Simulation summary

According to RPBE, a Co antisite on the Si site in cobalt monosilicide (No. 198) has an on-site magnetic moment of the Co point defect, component along the net moment of the supercell of 1.71 μ_B.